First-principles data

DFT (r2SCAN) gives Ca3ZnO4 (Pm) (remark: doubtful) a hole effective mass mh* harmonically averaged over directions of 1.641 mₑ.
PBEsol+U predicts that ZnCdBe2Te4 (#156) has a hole effective mass mh* harmonically averaged over directions of 0.329 mₑ, an arithmetic mean of the Voigt and Reuss shear moduli of 24.38 GPa, a modulus of elasticity (Hill average) of 63.00 GPa, a c11 of 81.42 GPa and a c12 of 32.81 GPa.
DFT (r2SCAN) gives Ca3SeTe2 (P-3m1) a hole effective mass mh* harmonically averaged over directions of 0.385 mₑ.
DFT (LDA) gives MgZnGe2As4 (I-4) a hole effective mass mh* harmonically averaged over directions of 0.074 mₑ, an arithmetic mean of the Voigt and Reuss shear moduli of 32.11 GPa, a modulus of elasticity (Hill average) of 82.99 GPa, a maximum phonon frequency at Γ (simulation cell) of 314.2 1/cm, a νH of 0.292 and a polycrystalline longitudinal sound velocity of 4.768 km s⁻¹.